Computed values

formula & symmetry & method & result \\
\hline
Sc2NiCu & #123 & r2SCAN meta-GGA & ε2 at 3 eV excluding the intraband (Drude) term 8.2; ε2 at 5 eV excluding the intraband (Drude) term 8.5 \\
BaPdPtSn & R3m & r2SCAN meta-GGA & ε2 at 0.5 eV excluding the intraband (Drude) term 29; ε2 at 0.75 eV excluding the intraband (Drude) term 13; ε2 at 1 eV excluding the intraband (Drude) term 7.6; ε2 at 1.25 eV excluding the intraband (Drude) term 6.4; ε2 at 1.5 eV excluding the intraband (Drude) term 9.6; ε2 at 2 eV excluding the intraband (Drude) term 8.7 \\
IrPd2In3 & #65 & r2SCAN meta-GGA & ε2 at 3 eV excluding the intraband (Drude) term 10; ε2 at 5 eV excluding the intraband (Drude) term 9.0 \\
HfTiW & Imma & r2SCAN meta-GGA & ε2 at 0.5 eV excluding the intraband (Drude) term 118; ε2 at 0.75 eV excluding the intraband (Drude) term 42; ε2 at 1 eV excluding the intraband (Drude) term 31; ε2 at 1.25 eV excluding the intraband (Drude) term 35; ε2 at 1.5 eV excluding the intraband (Drude) term 28; ε2 at 2 eV excluding the intraband (Drude) term 24 \\
Pd6GaBi & #123 & r2SCAN meta-GGA & ε2 at 0.5 eV excluding the intraband (Drude) term 41; ε2 at 0.75 eV excluding the intraband (Drude) term 38; ε2 at 1 eV excluding the intraband (Drude) term 41; ε2 at 1.25 eV excluding the intraband (Drude) term 54; ε2 at 1.5 eV excluding the intraband (Drude) term 47; ε2 at 2 eV excluding the intraband (Drude) term 41 \\
BaRuAuP & #129 & r2SCAN meta-GGA & ε2 at 3 eV excluding the intraband (Drude) term 10; ε2 at 5 eV excluding the intraband (Drude) term 6.7 \\
Zr3Pd2Zn9 & #71 & r2SCAN meta-GGA & ε2 at 3 eV excluding the intraband (Drude) term 9.5; ε2 at 5 eV excluding the intraband (Drude) term 11 \\
Cu7As & Pmmn & r²SCAN+rVV10 & ε2 at 3 eV excluding the intraband (Drude) term 7.4; ε2 at 5 eV excluding the intraband (Drude) term 6.9 \\